First-principles data

Fe2(SeO4)3 [P21/c, no. 14] | r²SCAN+U | elastic constant C11: 94.1 GPa | elastic constant C12: 49.6 GPa | elastic constant C13: 16.2 GPa | elastic constant C22: 127 GPa | elastic constant C23: 31.1 GPa | elastic constant C33: 82.0 GPa